First-principles data

rubidium lutetium gallium bromide (Rb2LuGaBr6) (R-3, no. 148) / PBEsol / formation energy -1.7 eV/atom
Fr2KInH2F4 (I4/mmm, no. 139) / r2SCAN / calculated smallest direct gap 5.625 eV